Tl2InVCl6 (P-1, no. 2) by r2SCAN+U+rVV10 → sizes of spin moments (with spin-orbit coupling, V) 1.76 μB